Calculated properties

Within DFT-HSE06, Ca(PF6)2 (P-4m2) is found to have a computed E_g (direct) of 10.37 eV. rock salt RbI (Fm-3m) was studied in DFT-r2SCAN, where its relative energy of the zinc-blende phase equals 137 meV/atom. NaCe(SO4)2·H2O (P32) was studied in r²SCAN+U, where its volume equals 12.2 A^3/atom. Within DFT-r2SCAN, Mn12Fe17 (Fmm2) is found to have a largest atomic magnetic moment of 3.42 Bohr magnetons, a saturation magnetic polarisation J_s of 0.00 T, an unsigned degree of spin polarisation at E_F of 0.00 % and an E(lowest non-FM order) − E(FM) of -103 meV per magnetic atom. AcBiSe (1 1 4) (I4/mmm) was studied in r²SCAN+rVV10, where its surface energy equals 0.86 J/m². Within DFT-r2SCAN, Li4P2O7 (0 1 0) (P-1) is found to have a surface energy of 0.35 J/m². Within r²SCAN+DMFT at 600 K with a fixed double counting, HfTi3As2 (I4mm) is found to have a percentage of magnetic-ion-derived states at the poorer edge of the DMFT gap E_g, reported as 0 if E_g is zero or set by a wide band of 0.00 %. Within r²SCAN+rVV10, Th2Cu2Sn (P4/mbm) is found to have a computed energy band gap of 0.00 eV. YNiSi (Pnma) was studied in the RPA on the bulk modulus (on r²SCAN's orbitals), where its RPA bulk modulus equals 110 GPa. Within DFT-r2SCAN, LiUO3 (R3c) is found to have an enthalpy of formation of -3.19 eV per atom. In the lab, it shows a formation enthalpy of -1522.3 kJ/mol (298.15 K). Within DFT-r2SCAN, Sr3MnTiO7 (I4mm) is found to have a largest atomic magnetic moment of 2.44 Bohr magnetons, a saturation magnetic polarisation J_s of 0.00 T and an E(lowest non-FM order) − E(FM) of -56 meV per magnetic atom. Ba2SrPd (Immm) was studied in DFT-r2SCAN, where its net magnetization equals 0.00 Bohr magnetons per atom. Mn2GaC MAX phase (P63/mmc) was studied in DFT-r2SCAN, where its volume equals 11.3 A^3/atom. Ba4AsS2 (Cmcm) was studied in DFT-r2SCAN, where its crystal density equals 4.40 g cm⁻³, its signed distance to the hull of all other phases (positive above) equals 57 meV/atom, its cohesive energy E_c equals 4.23 eV per atom and its N(E_F) equals 0.08 per eV per atom. V3(PO4)4 (P2_1/c) was studied in r²SCAN+U, where its largest atomic magnetic moment equals 0.83 Bohr magnetons, its saturation magnetic polarisation J_s equals 0.12 T and its E(lowest non-FM order) − E(FM) equals 1 meV per magnetic atom. Mg2Ru2O7 (I4_122) (u: 5.0, double counting: following, bands: pbesol, kelvin: 600) was studied in PBEsol+DMFT at 600 K with U = 5 eV, where its percentage of magnetic-ion-derived states at the poorer edge of the DMFT gap E_g, reported as 0 if E_g is zero or set by a wide band equals 0.00 %. Ba2ScO4 (0 0 1) (I4/mmm) was studied in DFT-r2SCAN, where its surface energy equals 0.52 J/m². Within r²SCAN+U, V3O7 (C2/c) (remark: not an altermagnet) is found to have a transport spin polarization for the optimal current direction of 0.00 %, a largest altermagnetic band splitting of 0.00 eV and a mean altermagnetic band splitting of 0.000 eV. Within DFT-r2SCAN, IrCu3 (01-18) (R-3m) is found to have an E_vac − E_F of 5.04 eV. Sc2GeTe4 (C2/m) was studied in DFT-r2SCAN, where its crystal density equals 5.31 g cm⁻³, its signed distance to the hull of all other phases (positive above) equals 53 meV/atom and its cohesive energy E_c equals 4.00 eV per atom. Nd2Mn3Cu9As7 (P-6) was studied in r²SCAN+DMFT at 600 K with a fixed double counting, paramagnetic (remark: 4f levels left out; 4f moments left out), where its DMFT bandgap E_g in the PM phase equals 0.0 eV, its largest DMFT instantaneous on-site magnetic moment (z component) equals 3.97 Bohr magnetons and its largest long-lived local moment of the paramagnet along a single axis from dynamical mean-field theory equals 3.88 Bohr magnetons. IrGe2 (Fm-3m) was studied in DFT-r2SCAN, where its enthalpy of formation equals -0.22 eV per atom. CuCdGaS3 (Cm) was studied in r²SCAN+rVV10, where its computed E_g (direct) equals 0.57 eV. Within DFT-r2SCAN, CsClO3 (11-20) (R3m) is found to have a surface energy of 0.18 J/m². Within DFT-r2SCAN, Co5GaS8 (F-43m) is found to have a largest atomic magnetic moment of 1.79 Bohr magnetons. Within DFT-r2SCAN, K2HfO3 (P6_3/mcm) is found to have a shear modulus of 43 GPa and a Young's modulus of elasticity of 112 GPa. MgBeTe2 (Pna2_1) was studied in diffusion Monte Carlo on cohesion (with LDA's fixed nodes), where its atomisation energy per atom calculated with diffusion QMC equals 3.21 eV per atom. The (11-21) surface of HfMoP (P-62m) was studied in r²SCAN+rVV10, where its surface energy equals 2.61 J/m². CoAlF5 (1 1 0) (Immm) was studied in DFT-r2SCAN, where its surface energy equals 0.62 J/m². Within AFQMC on cohesion (against r²SCAN), diamond-cubic Ge is found to have an AFQMC correction to E_coh of 0.14 eV per atom. Within AFQMC on cohesion (against r²SCAN+rVV10), Rb2TeS4 (C2) is found to have an AFQMC correction to E_coh of -0.08 eV per atom. Sr5Ga2 (C2/c) was studied in DFT-r2SCAN, where its crystal density equals 3.38 g cm⁻³, its signed distance to the hull of all other phases (positive above) equals 13 meV/atom, its cohesive energy E_c equals 2.38 eV per atom and its N(E_F) equals 0.53 per eV per atom.